First-principles data

DFT-r2SCAN gives AcMo6Se8 (R-3) (remark: the magnetic order is undecided) a magnetic moment per atom of 0.06 μB per atom.

DFT-r2SCAN predicts that Bi2 Mg1 O5 (Pbca, no. 61) has a magnetic moment per atom of 0.00 μB per atom.

optB86b-vdW predicts that O1 Sn1 (Cmcm, no. 63) has a magnetic moment per atom of 0.00 μB per atom.

r²SCAN+U predicts that Cu4 K2 O17 S4 (P-42_1c, no. 114) has a magnetic moment per atom of 0.00 μB per atom.

DFT-r2SCAN predicts that O4 Ru1 Ti1 (Cmmm, no. 65) has a magnetic moment per atom of 0.00 μB per atom.

DFT-r2SCAN predicts that SrBe2As2 (P-3m1) has a magnetic moment per atom of 0.00 μB per atom.

DFT-r2SCAN predicts that Be2 Si3 Sr3 Zn1 (Cmcm, no. 63) has a magnetic moment per atom of 0.00 μB per atom.

r²SCAN+U predicts that Ti23RuO48 (Cm) (remark: the magnetic order is undecided) has a magnetic moment per atom of 0.03 μB per atom.

r²SCAN+rVV10 predicts that Al6 As1 P5 (Cm, no. 8) has a magnetic moment per atom of 0.00 μB per atom.

r²SCAN+rVV10 predicts that Ga1 Sb1 Te1 Zn1 (R3m, no. 160) has a magnetic moment per atom of 0.00 μB per atom.

r²SCANh predicts that N32 Si15 Ti1 Zn16 (P1, no. 1) has a magnetic moment per atom of 0.00 μB per atom.

r²SCANh gives Al1 Ga15 O40 Si1 Sn7 (Pm, no. 6) a magnetic moment per atom of 0.00 μB per atom.